DFT results

compound, space group, system, theory, result
As1 La1 Pt2 Sb1, P4/nmm, antimony-121 Mössbauer spectra, DFT (r2SCAN), isomer shift (IS) at the Sb site relative to InSb 2.04 mm/s; e²qQ for Sb -0.32 mm/s; main component V_zz of the EFG tensor at Sb 0.74 ×10²¹ V/m²; antimony electric field gradient (EFG) asymmetry parameter 0.00
Au3 Pd6 Sb1, P2₁/m, antimony-121 Mössbauer spectra, DFT (r2SCAN), isomer shift (IS) at the Sb site relative to InSb 1.16 mm/s; e²qQ for Sb 3.37 mm/s; main component V_zz of the EFG tensor at Sb -7.68 ×10²¹ V/m²; antimony electric field gradient (EFG) asymmetry parameter 0.95
Au3Sb, Pm-3m, 121Sb Mössbauer spectrum, DFT (r2SCAN), isomer shift (IS) at the Sb site relative to InSb -3.77 mm/s; e²qQ for Sb 0.00 mm/s
Rh8SnSb2, Immm, 121Sb Mössbauer spectrum, DFT (r2SCAN), isomer shift (IS) at the Sb site relative to InSb 2.17 mm/s; e²qQ for Sb 3.18 mm/s; main component V_zz of the EFG tensor at Sb -7.26 ×10²¹ V/m²; antimony electric field gradient (EFG) asymmetry parameter 0.45
Mg6 N1 P1 Sb2, Fm3̄m, antimony-121 Mössbauer spectra, DFT (r2SCAN), isomer shift (IS) at the Sb site relative to InSb 0.99 mm/s; e²qQ for Sb 0.00 mm/s
LaPt2GeSb, P21/m, 121Sb Mössbauer spectrum, DFT (r2SCAN), isomer shift (IS) at the Sb site relative to InSb 1.88 mm/s; e²qQ for Sb -1.83 mm/s; main component V_zz of the EFG tensor at Sb 4.18 ×10²¹ V/m²; antimony electric field gradient (EFG) asymmetry parameter 0.15
Ba6 N1 Pt1 Sb2, P2₁/c, antimony-121 Mössbauer spectra, r2SCAN+rVV10, isomer shift (IS) at the Sb site relative to InSb 0.98 mm/s; e²qQ for Sb 1.71 mm/s; main component V_zz of the EFG tensor at Sb -3.91 ×10²¹ V/m²; antimony electric field gradient (EFG) asymmetry parameter 0.60
Al3 Pt12 Sb1, P4/mmm, antimony-121 Mössbauer spectra, DFT (r2SCAN), isomer shift (IS) at the Sb site relative to InSb 0.27 mm/s; e²qQ for Sb -2.81 mm/s; main component V_zz of the EFG tensor at Sb 6.42 ×10²¹ V/m²; antimony electric field gradient (EFG) asymmetry parameter 0.00